Calculated properties

| compound | space group | system | method | result |
|---|---|---|---|---|
| CSe<sub>2</sub> | Cmce | at 6 GPa | PBEsol+D3(BJ) | volume 19.3 Å³ per atom |
| TaRu2Si | P4/mmm | - | LDA | elastic Debye temperature 423.0 K |